Simulation summary

HSE06 on r²SCAN geometries predicts that an O atom (neighbours Ga at 1.89 Å (which has 3 O), In at 2.12 Å (5 O), In at 2.24 Å (6 O), In at 2.61 Å (6 O); 3.39 Å from the defect) at an O vacancy with one H 2.0 Å away (charge 0; as H on metal; the missing O was bonded to 1 In, 1 Ga and 1 Zn; the metals nearest to the vacant site are Ga at 1.7 Å, In at 2.3 Å, Zn at 2.6 Å, Zn at 2.9 Å and Ga at 3.4 Å) in amorphous mixed oxide of indium, gallium and zinc in the atomic proportions 2:1:1 (remark: a learned potential made the glass; this form is never the stable one in HSE06) has a s contribution to the local spin moment in the PAW sphere of 0.003 electrons and a p contribution to the atom's net spin in its projector augmented-wave (PAW) sphere of 0.044 electrons. HSE06 on r²SCAN geometries gives an In atom (neighbours O at 2.08, 2.11, 2.12, 2.16 and 2.16 Å; nearest metal Ga at 3.10 Å; 5.75 Å from the defect) at an O vacancy holding one H (charge 0; as H on metal; the missing O was bonded to 1 In, 1 Ga and 1 Zn; nearest metals In at 1.9 Å, Ga at 1.9 Å, Zn at 2.3 Å, Ga at 3.5 Å and Ga at 3.7 Å) in amorphous mixed oxide of indium, gallium and zinc in the atomic proportions 1:4:1 (remark: a learned potential made the glass; it may ionize in a larger cell; this form is never the stable one in HSE06) a s contribution to the local spin moment in the PAW sphere of 0.010 electrons, a p contribution to the atom's net spin in its projector augmented-wave (PAW) sphere of 0.003 electrons and a d spin density integrated over the atom's PAW sphere of 0.000 electrons. r2SCAN gives an In atom (neighbours O at 2.13, 2.15, 2.15, 2.24, 2.29 and 2.50 Å; nearest metal Ga at 3.09 Å; 2.07 Å from the defect) at an O vacancy (charge +1; the missing O was bonded to 1 In, 1 Ga and 2 Zn; nearest metals Ga at 2.0 Å, In at 2.1 Å, Zn at 2.7 Å, Zn at 2.8 Å and In at 3.3 Å) in InGaZnO4 (amorphous, low density, 4.75 g/cm³) (remark: a learned potential made the glass; this form is never the stable one in HSE06) a s contribution to the local spin moment in the PAW sphere of 0.004 electrons, a p contribution to the atom's net spin in its projector augmented-wave (PAW) sphere of 0.001 electrons and a d spin density integrated over the atom's PAW sphere of 0.001 electrons. LAK on r²SCAN geometries gives a Ga atom (neighbours O at 1.83, 1.87, 1.90 and 1.99 Å; nearest metal Ga at 2.92 Å; 2.13 Å from the defect) at an O vacancy (charge +1; the missing O was bonded to 3 Ga; nearest metals Ga at 1.9 Å, Ga at 2.1 Å, Ga at 2.9 Å, Ga at 3.0 Å and Zn at 3.5 Å) in non-crystalline Ga-Zn oxide of metal composition Ga:Zn = 5:1 (remark: a learned potential made the glass; this form is never the stable one in HSE06) a s contribution to the local spin moment in the PAW sphere of 0.013 electrons, a p contribution to the atom's net spin in its projector augmented-wave (PAW) sphere of 0.017 electrons and a d spin density integrated over the atom's PAW sphere of 0.009 electrons. r2SCAN gives a Ga atom (neighbours O at 1.81, 1.85, 1.98 and 1.98 Å; nearest metal In at 2.90 Å; 4.48 Å from the defect) at an O vacancy holding one H (charge 0; as H on metal; the missing O was bonded to 1 In and 2 Ga; nearest metals Ga at 1.7 Å, Ga at 1.9 Å, Ga at 3.0 Å, Ga at 3.2 Å and In at 3.3 Å) in amorphous In-Ga oxide (In:Ga = 1:2) (remark: a learned potential made the glass; it may ionize in a larger cell; this form is never the stable one in HSE06) a s contribution to the local spin moment in the PAW sphere of 0.055 electrons, a p contribution to the atom's net spin in its projector augmented-wave (PAW) sphere of 0.061 electrons and a d spin density integrated over the atom's PAW sphere of 0.013 electrons. LAK on r²SCAN geometries gives a Zn atom (neighbours O at 1.93, 1.96 and 2.03 Å; H at 1.75 Å; nearest metal Ga at 2.89 Å; 1.75 Å from the defect) at an O vacancy with one H 2.2 Å away (charge 0; as H on metal; the missing O was bonded to 2 In and 1 Ga; the metals nearest to the vacant site are In at 1.7 Å, Ga at 1.9 Å, In at 2.9 Å, Zn at 3.2 Å and In at 3.4 Å) in amorphous mixed oxide of indium, gallium and zinc in the atomic proportions 3:1:1 (remark: a learned potential made the glass; it may ionize in a larger cell; this form is never the stable one in HSE06) a s contribution to the local spin moment in the PAW sphere of 0.012 electrons, a p contribution to the atom's net spin in its projector augmented-wave (PAW) sphere of 0.019 electrons and a d spin density integrated over the atom's PAW sphere of 0.010 electrons. r2SCAN predicts that an O atom (neighbours Ga at 1.93 Å (which has 4 O), Ga at 1.97 Å (5 O), Ga at 1.99 Å (3 O), Zn at 2.07 Å (4 O); 3.2 Å from the defect) at an O vacancy holding one H (charge 0; as H on metal; the missing O was bonded to 3 Ga; nearest metals Ga at 1.7 Å, Ga at 2.0 Å, Ga at 2.0 Å, Zn at 3.5 Å and Ga at 3.5 Å) in non-crystalline Ga-Zn oxide of metal composition Ga:Zn = 2:1 (remark: a learned potential made the glass; this form is never the stable one in HSE06) has a s contribution to the local spin moment in the PAW sphere of 0.006 electrons and a p contribution to the atom's net spin in its projector augmented-wave (PAW) sphere of 0.034 electrons. LAK on r²SCAN geometries predicts that an H atom (neighbours Ga at 1.61 Å (which has 5 O); nearest O at 2.61 and 2.73 Å) at an O vacancy holding one H (charge 0; as H on metal; the missing O was bonded to 3 Ga; nearest metals Ga at 2.1 Å, Ga at 2.3 Å, Ga at 2.5 Å, Ga at 3.2 Å and In at 3.4 Å) in non-crystalline In-Ga oxide of metal composition In:Ga = 1:5 (remark: a learned potential made the glass; this form is never the stable one in HSE06) has a s contribution to the local spin moment in the PAW sphere of 0.001 electrons.